Calculated properties

orthorhombic Ga$_2$Ag$_9$Ca$_3$ [Immm, #71] / r2SCAN / nearest neighbours (Ag–Ga): 2.69 Å / nearest neighbours (Ag–Ag): 2.73 Å / nearest neighbours (Ca–Ag): 3.19 Å
Ta2Ni2Ga [Cmmm] / r2SCAN / nearest neighbours (Ni–Ga): 2.44 Å / nearest neighbours (Ni–Ni): 2.44 Å / nearest neighbours (Ta–Ni): 2.64 Å
rhombohedral Rh$_4$BaO$_8$ [R$\bar{3}$m, #166] / r2SCAN / nearest neighbours (Rh–O): 1.99 Å / nearest neighbours (Ba–O): 2.72 Å
monoclinic ReNa$_2$F$_7$ [C2/c, #15] / r2SCAN / nearest neighbours (Re–F): 1.94 Å / nearest neighbours (Na–F): 2.32 Å
tetragonal Tl$_2$YBa [P4/mmm, #123] / r2SCAN / nearest neighbours (Y–Tl): 3.28 Å / nearest neighbours (Ba–Tl): 3.68 Å
monoclinic PaIn$_2$LiTe$_4$ [P2/m, #10] / r²SCAN+rVV10 / nearest neighbours (Pa–Te): 2.93 Å / nearest neighbours (Li–Te): 3.01 Å / nearest neighbours (In–Te): 3.28 Å
tetragonal In$_2$Ni$_9$Gd [P4/mbm, #127] / r2SCAN / nearest neighbours (Ni–Ni): 2.36 Å / nearest neighbours (Ni–In): 2.60 Å / nearest neighbours (Gd–Ni): 3.00 Å
K5LiBi2 [P63/mmc] / r²SCAN+rVV10 / nearest neighbours (Li–Bi): 2.65 Å / nearest neighbours (K–Li): 3.53 Å / nearest neighbours (K–Bi): 3.54 Å
orthorhombic Ni$_{10}$ScSr [Pmmm, #47] / r2SCAN / nearest neighbours (Ni–Ni): 2.35 Å / nearest neighbours (Sc–Ni): 2.65 Å / nearest neighbours (Sr–Ni): 2.88 Å
tetragonal Fe$_2$YSiP [I4mm, #107] / r2SCAN / nearest neighbours (Fe–P): 2.28 Å / nearest neighbours (Fe–Si): 2.31 Å / nearest neighbours (Y–P): 3.00 Å
orthorhombic In$_3$Pt$_2$Ba$_3$ [Cmcm, #63] / r2SCAN / nearest neighbours (Pt–In): 2.77 Å / nearest neighbours (Ba–In): 3.40 Å / nearest neighbours (Ba–Pt): 3.42 Å
monoclinic Rh$_4$Ge$_3$As [Pm, #6] / r2SCAN / nearest neighbours (Rh–As): 2.45 Å / nearest neighbours (Rh–Ge): 2.45 Å
LiMnIO6 [P312] / r2SCAN / nearest neighbours (I–O): 1.89 Å / nearest neighbours (Mn–O): 1.90 Å / nearest neighbours (Li–O): 2.24 Å
Ta2Nb5W5 [C2/m] / r2SCAN / nearest neighbours (W–W): 2.74 Å / nearest neighbours (Nb–W): 2.76 Å / nearest neighbours (Ta–W): 2.77 Å / nearest neighbours (Ta–Nb): 2.81 Å
rhombohedral ScY$_3$La$_3$Se$_8$ [R$\bar{3}$m, #166] / r²SCAN+rVV10 / nearest neighbours (Sc–Se): 2.81 Å / nearest neighbours (Y–Se): 2.86 Å / nearest neighbours (La–Se): 3.01 Å
monoclinic C$_{14}$H$_{12}$CoN$_4$O$_2$ [C2/c, #15] / r²SCAN+rVV10 / nearest neighbours (C–H): 1.08 Å / nearest neighbours (C–N): 1.19 Å / nearest neighbours (C–O): 1.20 Å / nearest neighbours (C–C): 1.38 Å / nearest neighbours (Co–N): 1.91 Å
tetragonal Ni$_4$Ca$_7$Ge$_{13}$ [P4/m, #83] / r2SCAN / nearest neighbours (Ni–Ge): 2.38 Å / nearest neighbours (Ge–Ge): 2.51 Å / nearest neighbours (Ca–Ge): 2.97 Å
tetragonal PdLaGeSi$_2$ [I4mm, #107] / r2SCAN / nearest neighbours (Pd–Si): 2.42 Å / nearest neighbours (Pd–Ge): 2.52 Å / nearest neighbours (La–Si): 3.23 Å
orthorhombic RuNiNb [Amm2, #38] / r2SCAN / nearest neighbours (Nb–Ru): 2.55 Å / nearest neighbours (Nb–Ni): 2.61 Å / nearest neighbours (Ni–Ni): 2.62 Å
tetragonal AlMn$_5$Ta$_4$ [P4/mmm, #123] / r2SCAN / nearest neighbours (Ta–Mn): 2.63 Å / nearest neighbours (Mn–Al): 2.65 Å
orthorhombic ZnCa$_2$Sb$_2$ [Pnma, #62] / r²SCAN+rVV10 / nearest neighbours (Zn–Sb): 2.70 Å / nearest neighbours (Ca–Sb): 3.10 Å
tetragonal TiScSb [I4/mmm, #139] / r2SCAN / nearest neighbours (Ti–Ti): 2.89 Å / nearest neighbours (Ti–Sb): 2.90 Å / nearest neighbours (Sc–Sb): 2.94 Å
K3Sr3AlP4 [P63mc] / r²SCAN+rVV10 / nearest neighbours (Al–P): 2.40 Å / nearest neighbours (Sr–P): 3.10 Å / nearest neighbours (K–P): 3.13 Å
Y8Sb4AsSe3 [R-3m] / r²SCAN+rVV10 / nearest neighbours (Y–As): 2.91 Å / nearest neighbours (Y–Se): 2.95 Å / nearest neighbours (Y–Sb): 3.02 Å